compound  space group  theory  absorptive part of the interband relative permittivity at 3 eV  absorptive part of the interband relative permittivity at 5 eV
Ca2ScHfP4  P2/m  r2SCAN  5.3  9.1